With hybrid DFT (HSE06), we obtain for rhombohedral CaSiF6 (R-3) a calculated energy band gap of 10.2 eV.